Simulation summary

crystal & space group & case & method & remark & result \\
\hline
TiN (100), bare & - & reaction [C2H3O2]* + WF6 → F* + [C2H3O2]WF5* at a full inhibitor layer of acetic acid (bound by AcOH → C2H3O2* + ½ H2; 5.6 per nm²), less one molecule per cell,, 1.78 nm² cell & r²SCAN+rVV10 & not checked against measurements; from a constrained structure, not a true saddle & E$_{TS}$ − E(separated reactants) -0.64 eV; reaction barrier from the adsorbed state 1.91 eV \\
p(2×1)-O/Mo(110) (0.5 ML, threefold hollow) & - & N atom (in C9H17HfN2; bonded to 2 C and Hf) of reacted HfCp(NMe2)3 (split into C9H17HfN2 (on Mo and O) and C2H6N (on Mo)), coverage 0.89 per nm² & r²SCAN+rVV10 & other products may be lower & N-C bond length (min) 1.45 Å; longest N–C bond length 1.46 Å; N-Hf bond distance 2.07 Å; height above the topmost non-hydrogen atom of the adsorbate-free surface 2.9 Å \\
clean ruthenium (0001) surface & - & reaction Ru(chd)(CO)3 → C9H7O3Ru* + H* (by C-H scission; Ru(chd)(CO)3 = tricarbonyl(1,3-cyclohexadiene)ruthenium) at a full inhibitor layer of acetic acid (bound by AcOH → C2H3O2* + ½ H2; 7.6 per nm²), less one molecule per cell,, 1.57 nm² cell & r²SCAN+rVV10 & not checked against measurements; a product has no bond to the surface, and might desorb & reaction energy from the separated reactants to the adsorbed products 0.40 eV \\
the reaction 3 IrCp(CO)2(g) + 5/2 SiH2Cl2(g) → Ir3Si(s) + 3 CpH(g) + 3/2 SiCl2(g) + 6 CO(g) + 2 HCl(g) & - & - & ωB97M(2) with measured sublimation enthalpies and rev-vdW-DF2's formation energy of the solid & the same calculation in ωB97M-V missed its lab check & enthalpy of reaction at 298 K 6.94 eV \\
isolated neutral Xe–Au diatomic system & - & lowest electronic state found, classical scattering by the repulsive part of the potential, by centre-of-mass energy & scalar-relativistic MP2 & not checked against measurements & momentum transfer cross-section σ$_{mt}$ at a collision energy of 100 eV 5.91 Å²; momentum transfer cross-section σ$_{mt}$ at a collision energy of 300 eV 3.94 Å² \\
second intermediate in the aqueous cleavage of the Si-N bond of SiF3-NHSiH3 (a cluster model of silicon nitride) by F⁻ & - & 1 further explicit water, etchant at 1 mol/L, associative path; at this point: adduct & ωB97M-V/SMD//B3LYP-D4 & - & bond order (Wiberg) of the Si–N linkage to the departing fragment 0.38; charge of the central Si in Knizia's intrinsic atomic orbital scheme 1.96 e; IAO charge q(N) of the leaving atom -0.94 e; WBI(Si–O, new bond) 0.60 \\
a single Ru adatom on Cu(100) with Si in a quarter of its top layer & - & - & transition-state theory on PBEsol with r²SCAN+rVV10's prefactor & not checked against measurements; the adatom is metastable, as it's lower once it enters or rearranges the surface; functionals disagree on its spin; the added element's arrangement is assumed & site-to-site jump frequency per path along the easiest direction at 25 °C 1.1e-15 s⁻¹; site-to-site jump frequency per path along the easiest direction at 100 °C 3.7e-10 s⁻¹; site-to-site jump frequency per path along the easiest direction at 250 °C 0.00078 s⁻¹; site-to-site jump frequency per path along the easiest direction at 400 °C 2.5 s⁻¹ \\
gaseous AlMe2(OMe) & - & - & PBE0-D3(BJ) & - & electric dipole moment 0.92 D; ε$_{HOMO}$ -7.52 eV; theoretical HOMO-LUMO separation 7.09 eV; zero point energy 296.3 kJ mol⁻¹; standard entropy S° at 298 K 391 J/(mol K); strongest IR band position (harmonic) 1227 1/cm \\
low-density a-InGaZnO$_4$ model with ρ = 5.24 g·cm⁻³ & - & Ga atom (neighbours O at 1.86, 1.88 and 1.88 Å; H at 1.57 Å; nearest metal Zn at 2.94 Å; 1.57 Å from the defect) at an O vacancy holding one H (charge -1; as H on metal; the missing O was bonded to 2 Ga and 2 Zn; nearest metals Ga at 1.8 Å, Zn at 2.5 Å, Ga at 2.9 Å, In at 3.3 Å and Zn at 3.5 Å) & LAK ΔSCF on r²SCAN geometries & not checked against measurements; a learned potential made the glass; it may ionize in a larger cell; metals trap two of the electrons, and in HSE06 such forms are almost never as stable as charge +1; includes a lasting rearrangement of the glass; without the cell's charged background, about 0.2 eV higher per unit of positive charge & ΔBE(Ga 2p) relative to the Ga mean in the defect-free film -0.19 eV \\
Al(acac)(CH$_3$) fragment (acac = acetylacetonate) on the Al/Ir-terminated IrAl(110) surface & - & acac: acetylacetonate & RPBE//rev-vdW-DF2 & the same calculation in rev-vdW-DF2 missed its lab check & ΔE$_f$ [Al(s), CH$_4$(g), H$_2$O(g), H$_2$(g) reference] 4.75 eV \\
monoclinic (P21/c) HfO2 with N on 1.56% of the anion sites and F on 1.56% of the anion sites & - & stress-free, Hf32O62NF cell & r²SCAN+rVV10 & not checked against measurements & polycrystalline bulk modulus in the Hill approximation 199 GPa; Hill-averaged shear modulus 104 GPa \\
SiO$_2$(101) (α-cristobalite) with a surface hydroxyl density of 4.9 nm⁻² in the form of single silanols & - & etch step (*O)2SiF2 + HF(g) + HF(g) → (*O)SiF3 + *OH + HF(g) (HF breaking the Si-O back bond, with a second HF as the proton's relay; once the site has reacted with 1 HF), 1.63 nm² cell & r²SCAN+rVV10 & this method missed its lab check on barriers; a higher saddle may lie on the way & energy barrier from the adsorbed state 1.41 eV; transition-state energy vs. reactants at infinite separation -0.01 eV; backward barrier from the adsorbed product state 0.95 eV \\
interstitial Cl in a non-crystalline In-Ga-Zn mixed oxide (In:Ga:Zn = 3:1:1 by moles of metal) & - & at a site where it rests at charge -1 as a chloride ion, with Cl bonded to Zn at 2.36 Å, In at 2.60 Å, In at 2.62 Å, Fermi level at the conduction band minimum, against ½Cl2 & HSE06 (relaxed in HSE06) & a learned potential made the glass; not checked against measurements; one site in one model; includes a lasting rearrangement of the glass & energy of formation for charge state -1 -0.89 eV \\
rhodium & Fm$\bar{3}$m, cubic & Al–Al solute pair (both atoms on Rh lattice sites), 108-site supercell, 2.82 Å apart, on lattice sites 2.69 Å apart, sharing 4 host neighbours & DFT-r2SCAN & - & change in relaxation volume upon pair formation 0.1 Å^3; largest displacement among the host lattice atoms 0.04 Å; Al Bader charge 2.04 e; shortest Al-Rh interatomic distance 2.63 Å; displacement of Al from the ideal lattice site 0.06 Å \\
amorphous In-Ga-Zn oxide (In:Ga:Zn = 1:3:2) & - & O atom (bonded to 2 Ga and 2 Zn; 2.79 Å from the defect) at an O vacancy holding two H (charge +2; as one H on metal and a hydroxyl; the missing O was bonded to 1 Ga and 3 Zn; nearest metals Ga at 1.7 Å, Zn at 2.1 Å, Zn at 2.2 Å, Zn at 2.7 Å and Ga at 3.0 Å) & LAK on r²SCAN geometries & such values missed their lab check; a learned potential made the glass; includes a lasting rearrangement of the glass & electric quadrupole coupling constant C_Q of the O-17 nucleus 2.15 MHz \\
amorphous phase of In-Ga-Zn-O with 10:1:1 cation stoichiometry & - & In atom (bonded to 6 O; 3.90 Å from the defect) at an O vacancy holding one H (charge +1; as H on metal; the missing O was bonded to 4 In; nearest metals In at 2.1 Å, In at 2.2 Å, In at 2.3 Å, In at 2.6 Å and In at 3.5 Å) & HSE06 on r²SCAN geometries & such values missed their lab check, which had only other elements; a learned potential made the glass & ¹¹⁵In quadrupole coupling C_Q (eQV_zz/h) 213 MHz \\
Rh$_4$Ba$_3$Ge$_{16}$ & I4/mmm, tetragonal & r2SCAN structure & r²SCAN with spin–orbit coupling + Boltzmann transport with a constant mean free path & not checked against measurements & three-axis-averaged transverse orbital Δρ/ρ(0) at Bℓ = 100 T nm (ℓ the mean free path) 7.5 %; three-axis-averaged transverse orbital Δρ/ρ(0) at Bℓ = 1000 T nm (ℓ the mean free path) 160 %; orbital Δρ/ρ (B ∥ I, three-axis average, Bℓ = 100 T nm) 2.9 %; orbital Δρ/ρ (B ∥ I, three-axis average, Bℓ = 1000 T nm) 35 % \\
bare Si(001)-2×1 & - & band of the bend of SiH bonded to two Cl and Ge (the higher in wavenumber of 2 such; one mode per cell) at the reacting site after the step SiH2Cl2(g) → SiHCl2* + H* (at neighbouring atoms of two dimers in one row (bare Ge and bare Ge)), 2.4 nm² cell & DFT-PBEsol & not checked against measurements; the product may have lower forms & infrared intensity I$_⊥$ (per cell, field perpendicular to the surface plane) 7.7 km/mol \\
unsupported (001) nanosheet comprising 2 cationic layers of orthorhombic Pca21-HfO$_2$ & - & polar axis c, with 2 H2O taken up on each face per 26 Å² cell, faces named by its polarization as cut & r²SCAN+rVV10 & not checked against measurements; the film left that phase as it relaxed, and what it became depends on the search & expansion (+) or contraction (−) of the 1–2 cation layer spacing relative to bulk (numbering starts at the face the polarization points toward) 7.9 % \\
vacant O site near the boundary between SiO$_2$ and GaN(1$\bar{1}$00) & - & 3.5 Å into the amorphous SiO2 from interface 2, at a site bonded to 2 Si & DFT-HSE06 & one site in one model; this method missed its lab check & (+2/0) charge transition level above the VBM of GaN 2.09 eV; E$_{CBM}$(GaN) − ε(+2/0) 1.12 eV; thermodynamic charge-state transition energy (+2/0) measured from the valence band top of amorphous SiO$_2$ 3.25 eV; conduction band minimum of amorphous SiO$_2$ minus the (+2/0) charge transition level 4.23 eV \\
α-germanium & - & H in an interstitial position neighboring H in an interstitial position, at the measured lattice, charge 0, Cs symmetry, local vibrational mode: the 2nd highest of 4, mainly a rattling of the whole H2 molecule & DFT-r2SCAN & the cell may be too small; less sure, as it changed much in a smaller cell & isotope shift of the harmonic frequency on replacing both H atoms of the defect with D -203.0 1/cm; harmonic H/D frequency ratio with both H atoms of the defect replaced by D 1.406 \\
interstitial C near the interfaces of SiO$_2$ on 4H-SiC(0001) and (000-1) & - & 6.1 Å into the 4H-SiC from interface 2, the C face, (000-1), of 4H-SiC against SiO2, bonded to 1 C + 2 Si at charge +2, bonded to 4 Si at charge -2 & HISS & one site in one model; shallow levels aren't counted; a lower state of another sort isn't counted; the defect moves or rebonds away from this site & stable charge state at the VBM of 4H-SiC 2 e; lowest-formation-energy charge state at the 4H-SiC conduction band minimum -2 e \\
single Al adatom on suspended monolayer 1H (trigonal prismatic) MoS$_2$ with one Mo site occupied by Nb & - & - & HSE06+rVV10 on r²SCAN+rVV10 geometries & the same calculation in r2SCAN+rVV10 missed its lab check & adsorption energy at the most stable site, relative to the isolated atom (positive = bound) 3.72 eV; relative energy of the permeation transition state (reference: isolated atom) 1.00 eV; most favorable site energy, adatom on the perfect sheet as reference -2.04 eV; energy at the top of the pass-through path measured from the adatom state on the pristine monolayer 2.68 eV \\
Ti at the coincidence interface of Cu(111) with Ti-terminated TiN(111) & - & one solute atom per 0.66 nm², matched at 4:3 surface cells, rotated by 30°, TiN strained by -2.4% and -2.4% & RPBE & the same calculation in r2SCAN missed its lab check; an idealized interface, with no sites tried inside the TiN; the conductor would break within itself first & Rice-Wang change in cleavage work per impurity atom (negative when embrittling), impurity left on the TiN side of the cleaved interface 0.87 eV \\